Calculated properties

Task: estimate the M06-2X result for Ag₂CdSnTeS₂Se (Cm, monoclinic).
Answer: median energy of the optical transitions 8.143 eV

Task: estimate the DD-r2SCANH result for ordered MgZr₀.₅Ti₀.₅O₃ (R3, rhombohedral).
Answer: median energy of the optical transitions 10.17 eV